r2SCAN+rVV10 gives a (010) slab of orthorhombic K3BrCl2 (Immm, #71) a surface energy of 0.29 J/m². r2SCAN meta-GGA gives monoclinic W4Ba7O19 (C2/m, #12) a mean electron mass of 1.56 electron masses. r2SCAN meta-GGA gives orthorhombic Ti3O3N2 (Cmcm, #63) an electronic permittivity of 7.72, a lowest optical vibration at Γ of 128 cm⁻¹, a highest vibration at Γ, with the longitudinal shift of 839 cm⁻¹ and a mean frequency of the polar vibrations of 255 cm⁻¹. HSE06, on the structure from r2SCAN, of the electrons alone, at long wavelengths gives CsW(PO4)2 (C2/m) a birefringence in HSE06 of 0.149 and a refractive index in HSE06 of 1.710. Boltzmann equation in the hybrid HSE06 predicts that monazite-type LaAsO4 (P21/c, #14) has a share of the lattice thermal conductivity that is tunnelling between modes at 300 K by the Boltzmann equation in HSE06 of 15.36 %, a ratio of the best direction's lattice thermal conductivity to the worst's at 300 K by the Boltzmann equation in HSE06 of 1.24, a lattice thermal conductivity in its worst direction at 300 K by the Boltzmann equation in HSE06 of 2.24 W/(m K), a mean width of the phonons, as a share of their frequency, at 300 K by the Boltzmann equation in HSE06 of 2.38 % and a mean lattice thermal conductivity in HSE06 at 300 K of 2.45 W/(m K). r2SCAN meta-GGA gives MgZnGa2 (P4/mmm) a phonon-limited resistivity at 300 K along the best direction in r2SCAN of 6.80 μΩ cm, a ratio of the highest to the lowest resistivity by direction in r2SCAN of 1.18, a phonon-limited resistivity at 77 K by Ziman's formula in r2SCAN of 1.44 μΩ cm, a rise of the phonon-limited resistivity with temperature at 300 K of 0.347 % per K, a Drude lifetime of the electrons at 300 K in r2SCAN of 6.2 fs and a plasma energy in r2SCAN of 10.46 eV. r2SCAN+rVV10 predicts that monoclinic HgAg3Br3 (C2/m, #12) has a net moment of 0.00 μB per atom. r2SCAN meta-GGA predicts that a (321) slab of tetragonal Sn2AlNb5 (I4/mcm, #140) has a surface energy of 2.01 J/m². HSE06 hybrid DFT gives monoclinic Mn2CaF10 (C2, #5) a net moment of 0.00 μB per atom. r2SCAN+U gives hexagonal Mg2Ge3O8 (P63mc, #186) a lattice thermal conductivity along a at 300 K by the Boltzmann equation in r2SCAN+U of 15.48 W/(m K), a lattice thermal conductivity along b at 300 K by the Boltzmann equation in r2SCAN+U of 15.48 W/(m K), a lattice thermal conductivity along c at 300 K by the Boltzmann equation in r2SCAN+U of 9.85 W/(m K), a lattice thermal conductivity in its best direction at 300 K by the Boltzmann equation in r2SCAN+U of 15.48 W/(m K), a free path beyond which half of the heat is carried at 300 K by the Boltzmann equation in r2SCAN+U of 62.7 nm and a mean lattice thermal conductivity with one isotope of each element at 300 K by the Boltzmann equation in r2SCAN+U of 14.01 W/(m K). r2SCAN meta-GGA predicts that tetragonal Pd8Te (I4/mmm, #139) has an energy of formation of -0.13 eV per atom. r2SCAN+rVV10 predicts that the (210) surface of YBiTe (Pnma) has a surface energy of 0.75 J/m². r2SCAN meta-GGA predicts that PrSn2 (Cmmm) has a bulk modulus of 55 GPa. vdW-DF3-opt2 gives orthorhombic Zn2BaO3 (Immm, #71) an energy of formation of -1.99 eV per atom. Boltzmann equation in r2SCAN+rVV10 gives Cu2CdSnTeSe3 (Cm) a share of the lattice thermal conductivity that is tunnelling between modes at 300 K by the Boltzmann equation in r2SCAN of 3.00 % and a mean width of the phonons, as a share of their frequency, in r2SCAN with dispersion forces at 300 K of 3.7 %. r2SCAN+rVV10 predicts that Sr4TiN4 (P-1) has a bulk modulus of 81 GPa.